First-principles data

α-cristobalite SiO2(101) with 4.9 single silanols per nm², band of the Si-O stretch of OH bonded to Si (mixed with the bend of OH bonded to Si; motion of the slab's own bonds; 6 modes per cell) at the reacting site before the step O-H* + Mo(NMe2)4 → O-Mo(NMe2)3* + HNMe2, 1.6 nm² cell by DFT (PBEsol) (remark: not checked against measurements) → out-of-plane IR intensity per cell 400 km/mol